DyMn2O5 (Pbam, orthorhombic); r2SCAN+U; energy of formation: -2.69 eV/atom
TlTbP2Se6 (P21); r2SCAN+rVV10; electrons per atom (filled shells, Tl 6s): 2.0; band centre from the valence band top (filled shells, Tl 6s): -4.06 eV; electrons per atom (filled shells, Tl 6p): 1.0; electrons per atom (filled shells, Tb 5d): 1.8; electrons per atom (filled shells, P 3p): 3.0; electrons per atom (filled shells, Se 4p): 4.4